DFT results

DFT (r2SCAN) predicts that monoclinic TaNi4IrAuTe2 in C2/m has a bulk modulus K of 114 GPa. DFT (r2SCAN) predicts that orthorhombic UPt6Al in Cmmm has a mean atomic volume of 16.3 A^3/atom.